compound, symmetry, method, volume [Å³/atom]
monoclinic C1 O4 Sn1, "P2, monoclinic", SevenNet-0 (machine-learned potential), 11.3